Sn₂HfGeN₄ (Cm, monoclinic) was studied in r²SCAN (remark: doubtful: it includes the strain energy of another functional's geometry), where its ΔHf equals -0.5 eV/atom. Within GGA-PBEsol, the (100) facet of LiFeP (P4/nmm, tetragonal) (slab thickness = 9.1 Å) (remark: doubtful) is found to have a work function of 4.3 eV. The (100) facet of In₂GaP₃ (I4̄m2, tetragonal) (slab thickness = 4.0 Å) was studied in GGA-PBEsol, where its E_vac − E_VBM equals 5.3 eV. The (010) surface of RuCoNi (P21/m) (5.1 Å film) was studied in GGA-PBEsol, where its electronic DOS in a window of about ±0.2 eV centered on the Fermi energy equals 1.620 states/eV per atom, its spin polarisation near the Fermi level equals -15.74 % and its maximum local spin moment equals 1.612 μ_B.